Calculated properties

thermal ALD of Pt on Pt(111) from Pt(CH3)3Cp, then NH3, then H2, doses: 10 Pa for 2 s then 100 Pa for 10 s then 100 Pa for 10 s, with 5 s purges by a mean-field microkinetic model on rev-vdW-DF2 (worse than guessing on published processes) (remark: this model missed its lab check; the precursor already loosens a ligand as it lands; the model has no sink for the precursor's carbon, so any that stays limits growth; no sign that the precursor is stable; the precursor may go on decomposing, so the real window may end far lower; the film may be impure; the window has gaps) -> highest temperature of the ALD window, scanned from 50 to 400 °C 400 °C
amorphous multicomponent oxide with In, Ga and Zn cations in a mole ratio of 1:1:4, O atom (bonded to 1 In, 1 Ga and 1 Zn; to 1 In, 2 Ga and 1 Zn without the defect; 2.95 Å from the defect) at interstitial H (charge +1; as a hydroxyl; nearest metals Zn at 2.4 Å, Ga at 2.4 Å, Zn at 2.6 Å, In at 2.7 Å and Ga at 3.3 Å) by r²SCAN (remark: such values missed their lab check; a learned potential made the glass; includes a lasting rearrangement of the glass) -> ¹⁷O C_Q 4.36 MHz, EFG asymmetry parameter η 0.68